Simulation summary

We ran BLYP on Al<sub>3</sub>InAs<sub>4</sub> (P-43m) and found that its volume is 26 A^3/atom. When Li<sub>2</sub>ZnBr<sub>2</sub>Cl<sub>2</sub> (Cmm2) is calculated with DFT (LDA), the direction-averaged optical dielectric constant is 3.145 and the n<sub>∞</sub> (orientational average) is 1.773. We ran DFT (r2SCAN) on KBe<sub>4</sub>As<sub>3</sub> (P4/mmm) and found that its calculated VBM–CBM gap is 0.8 eV. When Cu<sub>3</sub>Si<sub>2</sub> (R-3m) is calculated with hybrid DFT (HSE06), the volume is 13 A^3/atom. We ran PET-OMat-S (machine-learned potential) on TiTaW2 (F-43m) and found that its bulk modulus B is 210 GPa. When TiRh<sub>5</sub> (Cmmm) is calculated with PET-MAD-S 1.6 (machine-learned potential), the volume is 14 A^3/atom. We ran DFT (r2SCAN) on Ag<sub>2</sub>Al<sub>2</sub>STe<sub>3</sub> (C2) and found that its E<sub>f</sub> is -0.5 eV atom⁻¹. We ran hybrid DFT (HSE06) on AlZn<sub>3</sub> (R-3m) ((0001) in-plane biaxial strain of -1.5%) (remark: doubtful: it relaxed to a cell whose proportions differ from the given one's by over 8%) and found that its calculated VBM–CBM gap is 0.0 eV.